First-principles data

Task: estimate the PBEsol result for WSiC2 in P-4m2.
Answer: min. optical phonon freq. at Γ (imag. as negative) 16.79 cm⁻¹

Task: estimate the PBEsol result for GaScN2 in P3m1.
Answer: min. optical phonon freq. at Γ (imag. as negative) 94.17 cm⁻¹, mean phonon thermal conductivity κph at a temperature of 300 K 51.28 W m-1 K-1, lattice contribution to the thermal conductivity normal to the c axis at room temperature 60.61 W m-1 K-1, lattice thermal conductivity κL along c at room temperature 32.62 W m-1 K-1 and isotropic average of the lattice thermal conductivity tensor at room temperature in the absence of isotopic disorder 53.36 W m-1 K-1

Q: What does LDA give for KYS2 in R-3m?
A: The min. optical phonon freq. at Γ (imag. as negative) is 115.2 cm⁻¹.

Experiment gives ZnS (phase not stated) a thermal conductivity of 0.26 W/(cm K) (300 K). Experiment gives ZnS (wurtzite, P63mc) a thermal conductivity of 27 W/(m K) (in the basal plane). Experiment gives ZnS (zincblende, F-43m) a thermal conductivity of 0.26 W/(cm K) (300 K).
Q: What does PBEsol give for wurtzite ZnS in P63mc?
A: The min. optical phonon freq. at Γ (imag. as negative) is 69.07 cm⁻¹, the mean phonon thermal conductivity κph at a temperature of 300 K is 40.98 W m-1 K-1, the lattice contribution to the thermal conductivity normal to the c axis at room temperature is 41.05 W m-1 K-1, the lattice thermal conductivity κL along c at room temperature is 40.84 W m-1 K-1 and the isotropic average of the lattice thermal conductivity tensor at room temperature in the absence of isotopic disorder is 46.69 W m-1 K-1.